Ti₂SiSbTe₂ (P4̄m2) was studied in r2SCAN+D3(BJ), where its compression modulus equals 94 GPa.